First-principles data

orthorhombic Ti2LaKO6 [Amm2, #38] / DFT (PBEsol) (remark: doubtful) / mean electron effective mass: 0.62 m_e
HfGe2SiO8 [Immm] / DFT (PBE) / hole mass (harmonic mean over directions): 1.656 m_e
rhombohedral ReNbS2Se2 [R3m, #160], ε_biax = +2% in the (0001) plane / DFT (PBE) (remark: doubtful: the average over energy may be far from the value at the Fermi level itself, and can even change the other way) / density of states within about 0.2 eV of the Fermi level: 0.657 states/eV per atom
hexagonal Hf5Ge3 [P6_3/mcm, #193], ε_biax = -1% in the (10-10) plane / DFT (PBE) / volume: 19 Å³/atom